According to HSE06, a nearest-neighbor V_{N}–B_{Al} pair in aluminum nitride (charge +2, spin 1/2, about Cs symmetry, nucleus: Al with 3 N at 1.84 to 1.85 Å, with the most spin, mean of 2 alike) has a ²⁷Al quadrupolar coupling constant of 21.2 MHz, an asymmetry parameter η of 0.17, a site spin magnetisation (Voronoi-cell integration) of 0.254 electrons, a l = 0 projected spin population in the atom's PAW sphere of 0.011 electrons, a spin-up minus spin-down p occupation in the atom's PAW sphere of 0.037 electrons and a d contribution to the site's PAW-sphere spin magnetisation of 0.008 electrons.

According to HSE06, a nearest-neighbor Y_{Al}–C_{O} pair in alpha-alumina in R-3c, rhombohedral (charge +3, spin 1/2, about C1 symmetry, nucleus: Al with 5 O at 1.83 to 1.99 Å and 1 C at 2.19 Å, 2.19 Å from the atom with the most spin) has a ²⁷Al quadrupolar coupling constant of 5.48 MHz, an asymmetry parameter η of 0.12, a site spin magnetisation (Voronoi-cell integration) of 0.022 electrons, a l = 0 projected spin population in the atom's PAW sphere of 0.001 electrons, a spin-up minus spin-down p occupation in the atom's PAW sphere of 0.007 electrons and a d contribution to the site's PAW-sphere spin magnetisation of 0.007 electrons.